Computed values

formula	system	method	remark	result
two-atom system of uncharged Ga and Rb in free space	lowest state identified, atoms colliding head-on, vs. initial relative kinetic energy	scalar-relativistic r2SCAN	not checked against measurements	r_min at 1 eV 2.286 angstrom; r_min at 3 eV 2.033 angstrom; r_min at 10 eV 1.694 angstrom; r_min at 30 eV 1.386 angstrom; r_min at 100 eV 1.072 angstrom; r_min at 300 eV 0.823 angstrom
single gas-phase pair of neutral Mg atoms	lowest state identified, atoms colliding head-on, vs. initial relative kinetic energy	scalar-relativistic CCSD(T)	not checked against measurements	r_min at 1 eV 2.442 angstrom; r_min at 3 eV 2.045 angstrom; r_min at 10 eV 1.503 angstrom; r_min at 30 eV 1.085 angstrom; r_min at 100 eV 0.797 angstrom; r_min at 300 eV 0.573 angstrom
two-atom system of uncharged Ni and Zn in free space	lowest state identified, atoms colliding head-on, vs. initial relative kinetic energy	scalar-relativistic Hartree-Fock	not checked against measurements	r_min at 3 eV 1.969 angstrom; r_min at 10 eV 1.549 angstrom; r_min at 30 eV 1.261 angstrom; r_min at 100 eV 0.988 angstrom; r_min at 300 eV 0.763 angstrom; r_min at 1000 eV 0.537 angstrom
two-atom system of uncharged H and B in free space	lowest state identified, atoms colliding head-on, vs. initial relative kinetic energy	scalar-relativistic LDA	not checked against measurements	r_min at 1000 eV 0.0550 angstrom
an isolated pair of neutral Si and Lu atoms	lowest electronic state found, head-on collision, by centre-of-mass energy	scalar-relativistic MP2	not checked against measurements	r_min at 1 eV 1.894 angstrom; r_min at 3 eV 1.767 angstrom; r_min at 10 eV 1.548 angstrom; r_min at 30 eV 1.305 angstrom; r_min at 100 eV 1.036 angstrom; r_min at 300 eV 0.787 angstrom
two-atom system of uncharged Zn and Ge in free space	lowest state identified, atoms colliding head-on, vs. initial relative kinetic energy	scalar-relativistic r2SCAN	not checked against measurements	r_min at 1 eV 1.840 angstrom; r_min at 3 eV 1.707 angstrom; r_min at 10 eV 1.490 angstrom; r_min at 30 eV 1.255 angstrom; r_min at 100 eV 1.003 angstrom; r_min at 300 eV 0.793 angstrom
two-atom system of uncharged F and W in free space	lowest state identified, atoms colliding head-on, vs. initial relative kinetic energy	scalar-relativistic CCSD(T)	not checked against measurements; lacks spin-orbit coupling, which matters here	r_min at 1 eV 1.410 angstrom; r_min at 3 eV 1.365 angstrom; r_min at 10 eV 1.259 angstrom; r_min at 30 eV 1.104 angstrom; r_min at 100 eV 0.890 angstrom
two-atom system of uncharged Mn and Rh in free space	lowest state identified, atoms colliding head-on, vs. initial relative kinetic energy	scalar-relativistic r2SCAN	not checked against measurements	r_min at 1000 eV 0.599 angstrom; r_min at 3000 eV 0.4199 angstrom